Relaxed structures from a DFT study of the aqueous cleavage of the Si-N bond of Si(OH)3-N(CH3)SiH3 (a cluster model of SiCN) by HF with H3O⁺; 3 further explicit waters, its parts already together

They can include metastable forms and fragments. Learned potentials proposed many of the starting structures.

The reactants' complex (1 C, 1 F, 19 H, 1 N, 7 O and 2 Si atoms, charge +1, singlet), relaxed in B3LYP-D4 in a continuum of water:
31
pbc="F F F"
C 0.206 -2.556 -1.39
N 0.589 -1.182 -0.892
Si 2.414 -0.996 -0.736
Si -0.258 0.159 -1.827
O 0.532 1.51 -1.457
O -1.822 0.06 -1.472
O 0.015 -0.11 -3.4
F -2.068 2.959 1.488
O 1.224 0.986 2.643
O -2.684 0.349 1.019
O 0.286 2.722 0.919
O -0.412 -0.999 1.716
H -0.886 -2.623 -1.47
H 0.658 -2.73 -2.375
H 0.565 -3.31 -0.679
H 2.925 -0.767 -2.1
H 2.884 -2.274 -0.17
H 2.652 0.14 0.169
H 0.438 1.971 -0.579
H -2.183 0.17 -0.545
H -0.455 -0.811 -3.875
H -1.084 2.896 1.259
H 0.684 0.199 2.381
H 2.141 0.74 2.448
H 0.215 -1.124 0.095
H -3.594 0.085 1.226
H -2.606 1.298 1.262
H 0.71 2.101 1.596
H 0.773 3.561 0.963
H -1.305 -0.591 1.597
H -0.554 -1.835 2.186

The products' complex (1 C, 1 F, 19 H, 1 N, 7 O and 2 Si atoms, charge +1, singlet), relaxed in B3LYP-D4 in a continuum of water:
31
pbc="F F F"
C 1.805 1.112 1.874
N 0.364 1.402 1.604
Si -0.502 2.442 2.835
Si -2.243 -0.819 -0.262
O -2.707 -2.199 -0.973
O -2.086 0.375 -1.343
O -0.929 -0.972 0.694
F -3.442 -0.455 0.747
O 0.033 1.99 -1.108
O 1.074 -2.025 -0.723
O 1.938 0.299 -1.958
O -0.68 -3.318 -2.421
H 2.193 0.478 1.067
H 1.899 0.589 2.834
H 2.365 2.055 1.906
H -1.887 2.557 2.34
H -0.403 1.72 4.117
H 0.216 3.729 2.849
H -0.14 0.496 1.481
H 0.587 -2.593 -1.367
H -0.127 -1.388 0.269
H 1.7 -0.552 -1.52
H -1.338 1.029 -1.263
H 0.78 1.442 -1.477
H 0.052 2.84 -1.573
H -0.628 -3.037 -3.349
H -2.048 -2.652 -1.557
H 2.823 0.515 -1.627
H 0.281 1.829 0.649
H 1.727 -2.6 -0.295
H -0.677 -4.289 -2.451

An intermediate (1 C, 1 F, 19 H, 1 N, 7 O and 2 Si atoms, charge +1, singlet), relaxed in B3LYP-D4 in a continuum of water:
31
pbc="F F F"
C 0.52 -1.733 -0.806
N -0.249 -0.447 -0.765
Si -0.136 0.367 -2.389
Si -2.108 -0.585 -0.094
O -2.05 1.077 0.114
O -1.538 -1.525 1.166
O -2.461 -1.245 -1.58
F -3.722 -0.686 0.443
O 1.772 1.206 1.772
O 3.331 0.416 -0.147
O 0.557 -0.806 2.757
O -0.035 2.754 0.848
H -0.053 -2.48 -1.367
H 0.689 -2.092 0.214
H 1.494 -1.583 -1.293
H -0.221 -0.689 -3.413
H 1.204 1 -2.419
H -1.191 1.383 -2.535
H -2.883 1.472 0.414
H 4.248 0.709 -0.022
H -3.392 -1.468 -1.723
H 1.288 0.375 2.152
H -0.186 -1.099 2.171
H 0.253 3.228 0.051
H 2.381 0.907 1.013
H 3.067 0.778 -1.008
H -2.229 -1.847 1.764
H 1.144 -1.574 2.837
H 0.239 0.16 -0.095
H -0.792 2.185 0.559
H 1.058 1.842 1.382
